crystal	case	theory	remark	¹⁷O quadrupole coupling constant (C_Q) [MHz]
underdense amorphous InGaZnO₄ of density 5.53 g/cm³	O atom (bonded to 1 In and 2 Ga at 1.88 to 2.11 Å), quenched structure 3, no defects	LAK on r2SCAN geometries	such values missed their lab check; a learned potential made the glass	5.71